{"compound": "Co19Ge12", "space_group": "P1, #1", "method": "DFT-r2SCAN", "cobalt 3d occupation number per atom": 7.9, "centroid of the occupied Co 3d PDOS (EF = 0) [eV]": -2.24, "germanium 4s occupation number per atom": 1.5, "centroid of the occupied Ge 4s PDOS (EF = 0) [eV]": -9.56, "germanium 4p occupation number per atom": 3.0, "centroid of the occupied Ge 4p PDOS (EF = 0) [eV]": -4.32}
{"compound": "Pr2SnZn5", "space_group": "Cmcm, #63", "method": "DFT-r2SCAN", "praseodymium 5d occupation number per atom": 2.7, "centroid of the occupied Pr 5d PDOS (EF = 0) [eV]": -1.96, "zinc 3d occupation number per atom": 10, "centroid of the occupied Zn 3d PDOS (EF = 0) [eV]": -7.33, "tin 5s occupation number per atom": 1.5, "centroid of the occupied Sn 5s PDOS (EF = 0) [eV]": -7.54}
{"compound": "AsO4TlZn", "space_group": "P21, #4", "method": "DFT-r2SCAN", "arsenic 4s occupation number per atom": 0.5, "occupied As 4s band centre relative to the VBM [eV]": -8.75, "arsenic 4p occupation number per atom": 1.2, "occupied As 4p band centre relative to the VBM [eV]": -4.95, "oxygen 2p occupation number per atom": 5.1, "occupied O 2p band centre relative to the VBM [eV]": -2.72}
{"compound": "C10H28Co2N2O18", "space_group": "P-1, #2", "method": "r²SCAN+U+rVV10", "nitrogen 2p occupation number per atom": 2.3, "occupied N 2p band centre relative to the VBM [eV]": -7.32, "hydrogen 1s occupation number per atom": 0.5, "occupied H 1s band centre relative to the VBM [eV]": -6.61, "cobalt 3d occupation number per atom": 7.2, "occupied Co 3d band centre relative to the VBM [eV]": -1.99}
{"compound": "Rh3VZn2", "space_group": "P4/mmm, #123", "method": "DFT-r2SCAN", "vanadium 3d occupation number per atom": 3.7, "centroid of the occupied V 3d PDOS (EF = 0) [eV]": -2.74, "rhodium 4d occupation number per atom": 8.5, "centroid of the occupied Rh 4d PDOS (EF = 0) [eV]": -2.78, "zinc 3d occupation number per atom": 10, "centroid of the occupied Zn 3d PDOS (EF = 0) [eV]": -7.07}
{"compound": "BrHgI3K2", "space_group": "Ama2, #40", "method": "r²SCAN+rVV10", "bromine 4p occupation number per atom": 5.7, "occupied Br 4p band centre relative to the VBM [eV]": -1.21}
{"compound": "BrClRb", "space_group": "I4/mmm, #139", "method": "r²SCAN+rVV10", "rubidium 4p occupation number per atom": 6.0, "occupied Rb 4p band centre relative to the VBM [eV]": -8.68, "bromine 4p occupation number per atom": 5.1, "occupied Br 4p band centre relative to the VBM [eV]": -1.76, "chlorine 3p occupation number per atom": 5.7, "occupied Cl 3p band centre relative to the VBM [eV]": -0.83}
{"compound": "C6H6BrClKNO3S", "space_group": "P21/c, #14", "method": "r²SCAN+rVV10", "potassium 3p occupation number per atom": 6.0, "occupied K 3p band centre relative to the VBM [eV]": -11.60, "carbon 2p occupation number per atom": 2.8, "occupied C 2p band centre relative to the VBM [eV]": -4.83, "oxygen 2p occupation number per atom": 4.9, "occupied O 2p band centre relative to the VBM [eV]": -3.56}